Simulation summary

O vacancy with added N near the amorphous Al2O3/amorphous InGa3Zn2O8 interface, distance from interface 1 into the amorphous InGa3Zn2O8: 1.1 Å by HISS (remark: one site in one model; includes a wider rearrangement of the stack; an unsure charge correction; its depth differs with its charge; the same calculation in HSE06 missed its lab check) → E_t − E_v (+4/+3), a-InGa3Zn2O8 1.99 eV
near-interface Sn_Ga in an a-HfO2/a-InGa3Zn2O8 stack, at a depth of 0.4 Å in amorphous InGa3Zn2O8 from interface 2, 4-fold coordinated by O by HISS (remark: one site in one model; the glass itself may hold the carrier; not converged with the cell's size; the same calculation in HSE06 missed its lab check) → E_t − E_v (+1/-1), a-InGa3Zn2O8 3.80 eV